DFT-LDA predicts that RhCoNiAl3 (Immm) has a density of states within about 0.4 eV of the Fermi level of 0.546 states/eV per atom and a largest spin moment on one atom of 0.011 μB.